Calculated properties

Compound & Case & Theory & Result \\
\hline
gas-phase reaction IrCp(CO)(SMe2) → IrCp(SMe2) + CO & - & PBE0-D3(BJ) & length of the Ir-C bond to the dissociating ligand before dissociation 1.809 Å; overall Wiberg-Mayer bond order between the leaving ligand and the rest of the complex 1.33; relaxed force constant of the bond that breaks 494 N/m; total Bader charge of the departing ligand in the reactant complex -0.31 e; vertical electronic dissociation energy (unrelaxed fragments) 367 kJ mol⁻¹ \\
gas-phase reaction Ir(C5Me5)(CO)2 → Ir(C5Me5)(CO) + CO & - & PBE0-D3(BJ) & length of the Ir-C bond to the dissociating ligand before dissociation 1.843 Å; overall Wiberg-Mayer bond order between the leaving ligand and the rest of the complex 1.12; relaxed force constant of the bond that breaks 441 N/m; total Bader charge of the departing ligand in the reactant complex -0.22 e; vertical electronic dissociation energy (unrelaxed fragments) 321 kJ mol⁻¹ \\
gas-phase reaction IrCp(CO)(PH3) → IrCp(PH3) + CO & - & PBE0-D3(BJ) & length of the Ir-C bond to the dissociating ligand before dissociation 1.823 Å; overall Wiberg-Mayer bond order between the leaving ligand and the rest of the complex 1.24; relaxed force constant of the bond that breaks 477 N/m; total Bader charge of the departing ligand in the reactant complex -0.27 e; vertical electronic dissociation energy (unrelaxed fragments) 343 kJ mol⁻¹ \\
the gas-phase reaction Ir(CO)3(NO) → Ir(CO)2(NO) + CO & - & PBE0-D3(BJ) & length of the Ir-C bond to the dissociating ligand before dissociation 1.926 Å; overall Wiberg-Mayer bond order between the leaving ligand and the rest of the complex 0.76; relaxed force constant of the bond that breaks 281 N/m; total Bader charge of the departing ligand in the reactant complex -0.12 e; vertical electronic dissociation energy (unrelaxed fragments) 193 kJ mol⁻¹ \\
the gas-phase reaction IrCp(CO)(NH3) → IrCp(NH3) + CO & - & PBE0-D3(BJ) & length of the Ir-C bond to the dissociating ligand before dissociation 1.806 Å; overall Wiberg-Mayer bond order between the leaving ligand and the rest of the complex 1.37; relaxed force constant of the bond that breaks 493 N/m; total Bader charge of the departing ligand in the reactant complex -0.34 e; vertical electronic dissociation energy (unrelaxed fragments) 335 kJ mol⁻¹ \\
the gas-phase reaction Ir(Me-amd)(C2H4)2 → Ir(Me-amd)(C2H4) + C2H4 & Me-amd: N,N'-dimethylacetamidinato & PBE0-D3(BJ) & length of the Ir-C bond to the dissociating ligand before dissociation 2.095 Å; overall Wiberg-Mayer bond order between the leaving ligand and the rest of the complex 1.22; total Bader charge of the departing ligand in the reactant complex -0.16 e; vertical electronic dissociation energy (unrelaxed fragments) 301 kJ mol⁻¹ \\